First-principles data

1. ring opening of adsorbed cyclo[C(C)CCHCHCH] to CCHCHCHCC* on Ir(211): optB88-vdW//rev-vdW-DF2 (remark: not checked against measurements) reaction energy E_rxn, non-interacting separate adsorbates 0.12 eV
2. 3-hexyne adsorbed on W(110), with half a layer of O in threefold hollows (2×1), molecular adsorbate, areal density 0.88 nm⁻²: r2SCAN+rVV10 (remark: a bond of the surface opens) net Bader charge of the adsorbate -0.99 e, work function change upon adsorption -0.62 eV
3. parallel-stacked bilayer BN (Ab Bc registry), stacking order: bottom → top, anions: uppercase: rev-vdW-DF2 (remark: not checked against measurements) Δφ (electrostatic potential in vacuum, above minus below) 133.4 mV, in-plane rigid-layer mode frequency 34.8 1/cm, ω_LBM (rigid layers) 85.7 1/cm, site-averaged interlayer electrostatic potential difference φ_upper − φ_lower 129.5 mV
4. CCC* dissociation into C2* and C* on the Ru/Si-terminated (110) surface of CsCl-type RuSi: rev-vdW-DF2 (remark: not checked against measurements) reaction energy E_rxn, non-interacting separate adsorbates 0.28 eV
5. monoclinic HfO2 [P21/c], H on O's site, threefold O site, charge +1: hybrid DFT (HSE06) smallest eigenvalue of the on-site force-constant matrix of H 2.1 eV/Å², on-site IFC of H (intermediate axis) 4.7 eV/Å², on-site IFC of H (stiffest axis) 7.1 eV/Å²
6. tetragonal P4mm PbTiO3(001) ferroelectric capacitor with Cr(001) electrodes under short-circuit boundary conditions, 17 cation-containing layers, PbO facing the electrodes, body-centred cubic Cr strained into registry with the film, atomically abrupt, monodomain: LDA on r2SCAN+rVV10 geometries (remark: not checked against measurements; carriers spilled into the film in r2SCAN+rVV10, so barriers and fields reflect a pinned band edge, not the interface) through-thickness electric field in the film (positive along P, negative against it) 0.5 MV/cm
7. Pca2₁ ZrO2 with 6.25% Y on cation sites, compensated by vacancies on 1.56% of O sites, Zr30Y2O63 SQS supercell, one configuration, matched to the polar phase's (111) plane at -2% biaxial strain, own lowest-energy orientation: r2SCAN+rVV10 effective number of nearest neighbors of Y 6.4, mean bond length at Y sites 2.244 angstrom, effective number of nearest neighbors of Zr 6.7, mean bond length at Zr sites 2.131 angstrom, effective number of nearest neighbors of O 3.4, mean bond length at O sites 2.134 angstrom
8. amorphous In2O3, O atom (neighbours In at 2.23 Å (which has 6 O), In at 2.24 Å (6 O), In at 2.25 Å (6 O)), defect-free, quenched sample 4, 1 eV broadening, energy scale calibrated to ZnO's measured peak: r2SCAN with a full core hole (remark: not checked against measurements; a learned potential made the glass) absolute height of the 1st of 4 peaks in the oxygen K-edge absorption spectrum 1.14 Mb, O K-edge XANES peak height (absolute cross section, 2nd of 4 peaks) 0.75 Mb, O K-edge absorption cross section at the 3rd of 4 peaks 0.78 Mb, peak absorption cross section σ_peak at the oxygen K edge (4th peak out of 4) 0.36 Mb
9. a-InGaZnO (In:Ga:Zn = 2:1:1), Zn atom (bonded to 5 O; 3.48 Å from the defect) at an O vacancy holding one H (charge -1; as H on metal; the missing O was bonded to 1 In, 1 Ga and 1 Zn; nearest metals Zn at 1.9 Å, In at 2.2 Å, Ga at 2.4 Å, Ga at 3.0 Å and Ga at 3.4 Å): DFT (r2SCAN) (remark: such values missed their lab check; a learned potential made the glass; metals trap two of the electrons, and in HSE06 such forms are almost never as stable as charge +1; includes a lasting rearrangement of the glass) nuclear quadrupole coupling constant C_Q of ⁶⁷Zn -11.4 MHz, quadrupolar asymmetry 0.24
10. non-crystalline Al2O3 with 7.2 surface OH groups per square nanometer, reaction MoCl5 → MoCl4* + Cl* at a full inhibitor layer of butyl(dimethylamino)dimethylsilane (bound by SiMe2(nBu)(NMe2) + H* → SiC6H15* + C2H7N; 2.7 per nm²), less one molecule per cell,, 1.11 nm² supercell: HSE06-D3(BJ)//r2SCAN+rVV10 (remark: not checked against measurements; one patch of a glass that a learned potential made; the reference layer relaxed to a lower form; the slab has a lower form) ΔE, separated reactants → adsorbed products -0.90 eV
11. gas-phase dissociative ionization e⁻ + TaCl3(OtBu) → TaCl2(OtBu)⁺ + Cl + 2 e⁻: r2SCAN-D4//ωB97X-D3(BJ) (remark: not checked against measurements) thermodynamic threshold energy at 0 K 10.94 eV
12. a-InGaZnO (In:Ga:Zn = 3:1:1), O atom (bonded to 2 In and 1 Ga; 2.93 Å from the defect) at interstitial H (charge +1; as a hydroxyl; nearest metals In at 2.6 Å, In at 2.6 Å, In at 3.0 Å, Ga at 3.2 Å and In at 3.8 Å): DFT (r2SCAN) (remark: not checked against measurements; a learned potential made the glass; without the cell's charged background, about 0.2 eV higher per unit of positive charge; with the core hole its sign may differ) initial-state contribution to the O 1s binding energy shift from the average over O atoms in the defect-free film 0.15 eV, defect-induced initial-state shift in the O 1s binding energy of the same atom 0.01 eV
13. CNH2 adsorbed on Si-terminated MnP-type RhSi(011) (axes b < a < c): r2SCAN+rVV10//rev-vdW-DF2 (remark: the same calculation in rev-vdW-DF2 missed its lab check) energy of formation from CH4(g), NH3(g) and H2(g) 2.17 eV
14. gas-phase ion-pair formation e⁻ + BCl2(Me-amd) → BCl(Me-amd)⁺ + Cl⁻ + e⁻, Me-amd: N,N'-dimethylacetamidinato: B2GP-PLYP-D3(BJ)//ωB97X-D3(BJ) (remark: not checked against measurements) thermodynamic threshold energy at 0 K 6.29 eV
15. elementary step MoO2Cl* + * → MoOCl* + O* on Mo(321): rev-vdW-DF2 (remark: this method missed its lab check) forward activation barrier from the adsorbed reactant 0.44 eV
16. [Zr(C2O4)(OH)2(H2O)3](aq) + C2H2O4(aq) = [Zr(C2O4)2(H2O)4](aq) + H2O, ligand, in any protonation state: oxalate: r2SCAN-D4/SMD//B3LYP-D4 with no outer waters (remark: not checked against measurements, and ωB97M-V/SMD's mean absolute error on binding constants is 8.1 log units) log Keq at 25 °C 9.9
17. gaseous Zr(OMe)3(SMe), name: (methanethiolato)trimethoxozirconium: ωB97M-V//ωB97X-D3(BJ) weight of S-centered 3p orbitals in the vertical-ionization hole orbital 83 %, weight of H-centered 1s orbitals in the vertical-ionization hole orbital 5 %, weight of O-centered 2p orbitals in the vertical-ionization hole orbital 5 %, weight of Zr-centered 4d orbitals in the vertical-ionization hole orbital 5 %, root-mean-square orbital radius r_rms of the electron removed by vertical ionization 1.6 angstrom
18. TS2 for aqueous Ge–Si hydrolysis of Ge(OH)2F-SiH3 (SiGe cluster model) by H2O, 3 further explicit waters, in pure water, associative path; at this point: Ge-Si breaks: B3LYP-D4/C-PCM Ge-Si bond distance (bond to the leaving group) 3.579 angstrom, absolute value of the imaginary frequency 82 1/cm
19. amorphous SiO2 with 4.1 OH per nm², reaction O-H* + HfI4 → O-HfI3* + HI at a full inhibitor layer of bis(dimethylamino)dimethylsilane (bound by SiMe2(NMe2)2 + H* → SiC4H12N* + C2H7N; 2.1 per nm²), less one molecule per cell,, 1.45 nm² cell: rev-vdW-DF2//r2SCAN+rVV10 (remark: not checked against measurements; an unconfirmed saddle; one patch of a glass that a learned potential made; the reference layer relaxed to a lower form; the slab has a lower form) ETS − E(separated reactants) -0.02 eV, activation energy from the adsorbed state 0.50 eV, inhibitor-induced shift in transition-state energy (inhibited minus uninhibited surface, each at its best site) 0.57 eV
20. La3Pt4Zn4 [Immm], structure optimized with r2SCAN, axes chosen so that c > b > a: LAK ρλ along the a axis at constant λ 13.3 ×10⁻¹⁶ Ω m², ρ₀λ product along b (constant mean free path approximation) 18.8 ×10⁻¹⁶ Ω m², ρ₀λ product along c (constant mean free path approximation) 28.0 ×10⁻¹⁶ Ω m², ρλ product (constant mean free path, from the direction-averaged conductivity) 18.3 ×10⁻¹⁶ Ω m²
21. the reaction Ru(cod)(CO)* → Ru(cod)* + CO* on Ru(0001), cod: 1,5-cyclooctadiene: r2SCAN+rVV10//rev-vdW-DF2 (remark: the same calculation in rev-vdW-DF2 missed its lab check; an earlier saddle may be higher) forward activation barrier from the adsorbed reactant 0.22 eV
22. gas-phase reaction Si(OCH3)3(CH2CH2CH3) + cyclo[CH2SiH2CH2SiH2] → Si(OCH3)2(CH2CH2CH3)(CH2SiH2CH2SiH2OCH3), second reactant: a molecular model of a carbosilane ring of two Si; surface modeled: a low-k organosilicate: transition-state theory with Eckart tunneling on PW6B95-D3(BJ)//ωB97X-D3(BJ) (remark: not checked against measurements) log10 of the high-pressure-limit rate constant (cm³ molecule⁻¹ s⁻¹) at 100 °C -37.1, log10 of the high-pressure-limit rate constant (cm³ molecule⁻¹ s⁻¹) at 200 °C -32.8, log10 of the high-pressure-limit rate constant (cm³ molecule⁻¹ s⁻¹) at 300 °C -30.0, log10 of the high-pressure-limit rate constant (cm³ molecule⁻¹ s⁻¹) at 400 °C -27.9
23. originally adsorbate-free diamond(100) with rows of non-buckled dimers in 2×1 order, with 2.0 H nm⁻² added by adsorption, 1.01 nm² surface cell: r2SCAN+rVV10 (remark: r2SCAN+rVV10's magnetism here may be an artefact) Bader charge state (average net charge) of newly added H attached to 1 C 0.03 e, d(H-C), mean for added H bonded to 1 C 1.090 angstrom
24. amorphous indium-zinc oxide (1:1 In:Zn), O atom (bonded to 2 In and 2 Zn; 3.89 Å from the defect) at interstitial H (charge +1; as a hydroxyl; nearest metals In at 2.5 Å, In at 2.7 Å, In at 2.7 Å, Zn at 2.8 Å and Zn at 2.9 Å): DFT (r2SCAN) (remark: not checked against measurements; a learned potential made the glass; includes a lasting rearrangement of the glass; without the cell's charged background, about 0.2 eV higher per unit of positive charge; with the core hole its sign may differ) initial-state contribution to the O 1s binding energy shift from the average over O atoms in the defect-free film 0.48 eV, defect-induced initial-state shift in the O 1s binding energy of the same atom -0.05 eV
25. the gas-phase reaction GeMe3(OtBu) → GeMe3 + OtBu: PBE0-D3(BJ) d_reactant(Ge-O), leaving ligand 1.789 angstrom, total WMBO to the leaving ligand 0.77, k_rel (relaxed force constant) of the bond undergoing dissociation 344 N/m, QTAIM charge of the leaving ligand in the reactant -0.66 e, electronic dissociation energy with fragments kept at their geometries in the reactant 389 kJ mol⁻¹
26. clean Si(001)-2×1 with a single Ge atom immediately beneath the site, reaction SiH4(g) → SiH3* + H* (dissociative adsorption) at the two atoms of one dimer (bare Si and bare Si), 2.36 nm² surface cell: transition-state theory on r2SCAN+rVV10 (remark: this method missed its lab check on barriers) log10 of the rate constant in s⁻¹ from the adsorbed state at 800 °C 11.0, log10 of the rate constant in s⁻¹ from the adsorbed state at 1000 °C 11.1
27. low-density amorphous InGaZnO4 (5.24 g/cm³), O atom (bonded to 2 In and 1 Ga; 3.87 Å from the defect) at an O vacancy (charge +2; the missing O was bonded to 1 In and 2 Ga; nearest metals Ga at 1.9 Å, Ga at 2.0 Å, In at 2.6 Å, In at 3.0 Å and Zn at 3.5 Å): DFT (r2SCAN) (remark: not checked against measurements; a learned potential made the glass; without the cell's charged background, about 0.2 eV higher per unit of positive charge; with the core hole its sign may differ) initial-state contribution to the O 1s binding energy shift from the average over O atoms in the defect-free film 0.21 eV, defect-induced initial-state shift in the O 1s binding energy of the same atom 0.07 eV
28. elementary step CHC(O)CF2O* + * → CHC(O)CFO* + F* on Cu(111): rev-vdW-DF2 carbon-fluorine distance in the activated complex (bond being broken) 1.66 angstrom, TS imaginary mode frequency with a frozen slab (absolute value) 106 1/cm, total net Bader charge of the adsorbed species in the TS geometry -1.54 e, ΔZPE‡ (forward) -0.03 eV
29. GaN, Cd on the Ga site neighboring Si on the Ga site, overall spin moment 1 μB when the defect charge is +1, 0 μB when it is 0: DD-r2SCAN (remark: from an extrapolated curve; such values missed their lab check) Franck–Condon energy EFC in final charge state +1, from the ground-state geometry of initial charge state 0 0.40 eV, SHR in charge state +1, from the geometry of charge state 0 9.9
30. BHN(C(CH3)(NCH(CH3)2))(CH(CH3)2)* → BN(C(CH3)(NCH(CH3)2))(CH(CH3)2)* + H* on Co(0001): r2SCAN+rVV10//rev-vdW-DF2 (remark: not checked against measurements; its magnetic state may differ from rev-vdW-DF2's) reaction energy E_rxn, non-interacting separate adsorbates -0.32 eV
31. Hf0.5Zr0.5O2, tetragonal, S.G. P42/nmc, 6.25% of cation sites occupied by Sn, 0 GPa, Hf15Zr15Sn2O64 quasirandom supercell, single configuration: HSE06 on r2SCAN+rVV10 geometries (remark: not checked against measurements) calculated bandgap (counting any defect levels) 5.72 eV
32. β-Si3N4(0001) with a mixed termination of Si-H at 6.0 nm⁻² and NH at 6.0 nm⁻², butanethiol adsorbed, 10 Pa gas pressure, 1.50 nm² cell: transition-state theory on optB88-vdW//r2SCAN+rVV10 (remark: not checked against measurements) log10 θeq of the intact molecule at 250 °C, neglecting reactions -6.8